DFT results

At the r²SCAN level, Rh substituting for Al at the Σ3 (112)[1-10] symmetric tilt grain boundary in RhAl with the CsCl structure (substituting on the most compressed Al site, one antisite atom per 0.87 nm²) (remark: not checked against measurements) shows a segregation energy from a substitutional site in bulk RhAl (negative if bound) of 0.02 eV.